DFT results

crystal, symmetry, case, method, result
monoclinic Li2TeO3 (lithium tellurite), "C2/c, No. 15", "sheet, number of layers: 2", PBE+D3(BJ), E_vac − E_VBM 5.41 eV
rhombohedral KBiS2 (potassium bismuth sulfide), "R-3m, No. 166", "(11-20) surface plane, 8.3 Å thin film", DFT (PBE), surface energy per unit area 0.27 J/m^2
3R-niobium diselenide, -, "sheet, 1-layer slab", PBE+D3(BJ), ⟨dNN⟩ 2.602 angstrom; vertical distance between the top and bottom atoms 3.370 angstrom; a-axis lattice constant 3.433 angstrom
PdAl2, Fm-3m, "(311) surface, 8.9 Å film", r2SCAN meta-GGA, density of states within about 0.2 eV of the Fermi energy 0.455 states/eV per atom